compound; case; method; remark; result
pristine Cu(111); one impact of a neutral 50 eV Ar atom, incident along the normal, aimed at a point 0.1 Å from the middle of the widest gap between the top atoms, on a line that passes 1.36 Å from Cu at the top and 1.47 Å from Cu at the top, slab at 0 K, at the moment of the greatest force on the projectile; PBEsol on r²SCAN geometries; "not checked against measurements; one trajectory, not a mean"; system potential energy measured from that of the unperturbed target and the free projectile 17.27 eV
CF2CO(ads) on Ru(0001); -; rev-vdW-DF2; this method missed its lab check; "adsorption energy E_ads (negative = bound) -3.28 eV; reaction energy of formation from gaseous H2O, CH4, HF and H2 3.41 eV"
first transition state in the aqueous cleavage of the Si-Cl bond of Si(SiH3)3-Cl (a cluster model of silicon after a halogen's etch) by NH3; "3 further explicit waters, etchant at 1 mol/L, associative path; at this point: Si-N forms"; ωB97M-V/SMD//B3LYP-D4; -; "Wiberg bond index of the Si–Cl bond to the leaving group 0.76; IAO charge on the central Si atom 0.21 e; leaving-chlorine IAO charge -0.40 e; Si-N WBO (bond being formed) 0.06"
atomic H adsorbed on bare RuAl(110); coverage 1.00 per nm²; RPBE; the same calculation in r2SCAN+rVV10 missed its lab check; "adsorption energy (negative if bound) -2.83 eV; adsorption energy using one-half the total energy of free H2 as the zero -0.54 eV"
non-crystalline HfO2 with 6.7 surface OH groups per square nanometer; "reaction Hf(NMe2)4 → HfC8H24N4(H)* (in which the surface's O-H bond parts, with what it took from the surface in brackets; Hf(NMe2)4 = tetrakis(dimethylamido)hafnium) at a full inhibitor layer of 1,2,4-triazole (bound by triazole + OH* → C2H2N3* + H2O; 4.2 per nm²), 1.19 nm² cell, gas at 10 Pa"; transition-state theory on optB88-vdW//r²SCAN+rVV10; "not checked against measurements; one patch of a glass that a learned potential made; with estimated vibrations"; "Arrhenius activation energy of the reaction from the adsorbed state at 250 °C 0.50 eV; log k (base 10, k in s⁻¹) for the surface reaction from the adsorbed state at 250 °C 8.3; log10 of the back-reaction rate constant in s⁻¹ at 250 °C 4.8; base-10 logarithm of the per-site forward rate in s⁻¹ at 250 °C, assuming no reverse reaction 3.9"
gas-phase reaction Zr(OiPr)4 → Zr(OiPr)3 + OiPr; -; r²SCAN-D4//PBE0-D3(BJ); not checked against measurements; BDE at 298 K 455.3 kJ/mol
gaseous Mo(acac)2⁻; quartet, rearranged, anion of: bis(acetylacetonato)molybdenum; ωB97X-D3(BJ); a ground state's spin is unsure; "Hirshfeld charge q(Mo) 0.50 e; unpaired spin population on molybdenum from Hirshfeld analysis 2.62"
Si-I; pair made of substitutional indium and iron at an interstitial site, charge 0, spin 3/2, about C2v symmetry, nucleus: Si with 4 Si at 2.35 to 2.36 Å, 4.57 Å from the atom with the most spin, mean of 2 alike; DD-PBE0 on HSE06 geometries; -; Voronoi spin population of the atom 0.005 electrons
α-cristobalite SiO2(101) with 4.9 single silanols per nm²; "Cl atom (in Cl2HHfO; bonded to Hf; one of 2 alike) of the adsorbed product of the step O-HfCl3* + H2O → O-HfCl2(OH)* + HCl (earlier: HfCl4 binds at O-H and loses Cl as HCl), coverage 0.61 per nm²"; PBEsol ΔSCF on r²SCAN+rVV10 geometries; "its lab check passed, but had no case like this; the product may have lower forms"; binding energy Eb of the chlorine 2p3/2 level with respect to the vacuum level of the surface without adsorbates (calibrated to one measured line) 204.95 eV
amorphous InGaZnO4 of low density (5.24 g/cm³); "In atom (bonded to 5 O; 3.98 Å from the defect) at an O vacancy holding one H (charge -1; as H on metal; the missing O was bonded to 2 Ga and 1 Zn; nearest metals Zn at 1.5 Å, Ga at 1.7 Å, Ga at 2.1 Å, In at 3.3 Å and In at 3.8 Å)"; r²SCAN; "such values missed their lab check, which had only other elements; a learned potential made the glass; metals trap two of the electrons, and in HSE06 such forms are almost never as stable as charge +1"; "¹¹⁵In C_Q -251 MHz; η (EFG) 0.65"
Mo2GaC MAX phase; r2SCAN structure; r²SCAN; -; vF (Fermi-surface average) 5.20 ×10⁵ m/s
a C vacancy near the interface of SiO2 on 4H-SiC(11-20); 0.8 Å into the 4H-SiC from interface 2, at a site bonded to 1 O + 3 Si; r²SCAN; "one site in one model; the defect moves or rebonds away from this site; includes a wider rearrangement of the stack; the same calculation in HSE06 missed its lab check"; "disproportionation energy U_eff for 2 D^q → D^(q+1) + D^(q−1), q = +1 -0.13 eV; disproportionation energy U_eff for 2 D^q → D^(q+1) + D^(q−1), q = 0 1.60 eV; disproportionation energy U_eff for 2 D^q → D^(q+1) + D^(q−1), q = -1 -0.07 eV"
H_i in a-In-Ga-Zn-O (In:Ga:Zn = 1:3:2); 168-atom sample no. 2; HISS + transition-state theory with r²SCAN prefactors; "a learned potential made the glass; the activation energy is too high, to judge by measurements"; "common logarithm of the defect's diffusion coefficient in cm² s⁻¹, charge state +1, 100 °C -19.6; common logarithm of the defect's diffusion coefficient in cm² s⁻¹, charge state +1, 200 °C -15.6; common logarithm of the defect's diffusion coefficient in cm² s⁻¹, charge state +1, 300 °C -13.0; common logarithm of the defect's diffusion coefficient in cm² s⁻¹, charge state +1, 400 °C -11.2"
precursor complex in the gas-phase ligand metathesis of TaF5 with Al(C2H5)3 giving Ta(C2H5)F4 and Al(C2H5)2F; singlet; PW6B95-D3(BJ)//ωB97X-D3(BJ); not checked against measurements; H − H(separated reactants) at 298 K -50.8 kJ/mol
non-crystalline Al2O3 with 7.2 surface OH groups per square nanometer; "reaction O-[C4H12NSi]* + MoO2Cl2 → O-MoOCl2(O[C4H12NSi])* at a full inhibitor layer of bis(dimethylamino)dimethylsilane (bound by SiMe2(NMe2)2 + H* → SiC4H12N* + C2H7N; 1.8 per nm²), 1.11 nm² cell, gas at 10 Pa"; transition-state theory on r²SCAN+rVV10; "not checked against measurements; one patch of a glass that a learned potential made; the product can fall back, so it assumes a further step that takes 1 s; the slab has a lower form; with estimated vibrations"; "log10(net TOF / s⁻¹) at 250 °C, without competing reactions -7.6; log10(net TOF / s⁻¹) at 400 °C, without competing reactions -6.1; log10(net TOF / s⁻¹) at 550 °C, without competing reactions -7.5"
gas-phase reaction WOBr4 → WOBr3 + Br; -; optB88-vdW//PBE0-D3(BJ); not checked against measurements; reaction enthalpy at 298 K 234.4 kJ/mol